Computed values

Within MACE-MPA-0 (machine-learned potential), Ti2VMoN2 [Imm2] (-2% uniaxial strain along [001]) (remark: without LO-TO splitting) is found to have a highest optical phonon frequency at Γ of 590 1/cm. Within HSE06, TiPtSi [F-43m] (+1% biaxial strain in the (110) plane) is found to have a calculated electronic band gap of 1.52 eV. Within r²SCAN, HfMoGa [I4mm] is found to have an intrinsic resistivity at 300 K of 75.5 μΩ-cm. Cu3VSe3Te [R3m] was studied in GGA-PBEsol, where its calculated electronic band gap equals 0.66 eV. Within MACE-MPA-0 (machine-learned potential), Nb7Au [#123] is found to have an average volume per atom of 18.1 A^3/atom. Within HSE06, HgZnSi2Bi4 [I-4] is found to have an average volume per atom of 32.1 A^3/atom. LaAuZn2Si [#44] was studied in r²SCAN, where its electronic density of states near the Fermi level (within about 0.2 eV) equals 0.336 states/eV per atom, its intraband plasma frequency ω_p (isotropic average) equals 4.905 eV and its product of resistivity and electron mean free path, averaged over directions equals 15.62 10⁻¹⁶ Ω m². Within r²SCAN, NbP [Cmcm] is found to have an enthalpy of formation of -0.82 eV per atom. Within GGA-PBEsol, MoIr2Cu [#139] is found to have an electronic density of states near the Fermi level (within about 0.2 eV) of 0.544 states/eV per atom, an average band velocity magnitude at E_F of 5.186 10⁵ m/s, a G_Hill of 129.2 GPa, a Hill-averaged Young's modulus of 340.5 GPa, a second-order elastic constant C11 of 413.1 GPa and a second-order elastic constant C12 of 254.6 GPa. AlBiSe [P21/m] (+2.4% uniaxial strain along [010]) was studied in r2SCAN+D3(BJ), where its a-axis lattice constant equals 6.145 Å, its b lattice parameter equals 4.076 Å, its c-axis length equals 7.447 Å, its calculated density equals 5.786 g/cc, its avg. NN distance r_NN equals 2.535 Å and its minimum first-shell coordination distance d_min of Se equals 2.443 Å. CdZn4Se2Te3 [R3m] was studied in Stillinger-Weber (force field), where its average volume per atom equals 26.9 A^3/atom. Rh3Pt3Au2Zn4 [#139] (-2.4% uniaxial strain along [001], other dimensions held) was studied in GGA-PBEsol, where its lowest zone-center optical phonon frequency (negative if imaginary) equals 76.24 1/cm. Within r²SCAN, Cu2SiS3 [Cmc21] (+2% uniaxial strain along [100]) is found to have a first-shell Si bond distance (max.) of 2.249 Å and a mean transverse normal strain of -0.549 %. Within r²SCAN, LaY3Pd4O10 [Pm] is found to have a highest Γ-point phonon frequency of the simulation cell of 611.5 1/cm and a mixing enthalpy with respect to P42/m La2Pd2O5 and P42/m Y2Pd2O5 of 6.393 meV atom⁻¹. Ca2Rh3Zn [#166] was studied in PET-OMat-S (machine-learned potential), where its bulk modulus equals 102 GPa. Mg2RuGa3 [#166] was studied in PBEsol+DMFT, where its maximum long-time d-shell magnetic moment in the paramagnetic phase equals 0.098 Bohr magnetons, its maximum instantaneous local moment of a d shell equals 1.382 Bohr magnetons and its QP mass enhancement equals 1.081.